DFT results

cyclo[CCHCHCHCHCH] adsorbed on Mo(111)
functional: rev-vdW-DF2
d_min(C–Mo), adsorbate C to surface Mo: 2.13 Å
length of the longest C-C bond within the adsorbed species: 1.51 Å

bare, unpassivated (001) surface of the C54 polymorph of TiSi₂, surface Ti atom (bonded to 2 H and 7 Si; level with the adsorbate-free surface's top heavy atom) beside intact adsorbed trisilylamine, surface concentration Γ = 0.64 nm⁻²
functional: r2SCAN on r2SCAN+rVV10 geometries
remark: the thin slab distorts; the surface is metastable, as it has a lower form; at best metastable, as a reacted form is lower; a bond of the surface opens
ground-state Bader charge of Ti: 1.30 e
net Bader charge of the core-ionized titanium atom, core-hole charge included: 0.90 e